Computed values

| Formula | Space group | Case | Functional | Result |
|---|---|---|---|---|
| half-Heusler TiPtGe | F-43m, No. 216 | tungsten substitutional on titanium (W_Ti), substitution level 1/8 | PBEsol+DMFT | largest persistent d-electron local moment in the paramagnet 0.205 μB; instantaneous d-shell moment (maximum over sites) 1.570 μB |
| IrCoPtAl | P4mm, No. 99 | germanium substitutional on aluminum (Ge_Al), 25% Ge substitution | PBEsol+DMFT | largest persistent d-electron local moment in the paramagnet 1.685 μB; instantaneous d-shell moment (maximum over sites) 1.952 μB |
| Zr3RuFe2 | P4/mmm, No. 123 | neutral zirconium vacancy (V_Zr) (8-fold site), 24-atom supercell | PBEsol+DMFT | largest persistent d-electron local moment in the paramagnet 0.335 μB; instantaneous d-shell moment (maximum over sites) 1.736 μB |
| CaCo2B2N | I4/mmm, No. 139 | - | PBEsol+DMFT | largest persistent d-electron local moment in the paramagnet 0.300 μB; instantaneous d-shell moment (maximum over sites) 1.435 μB; mass enhancement factor 1.569 |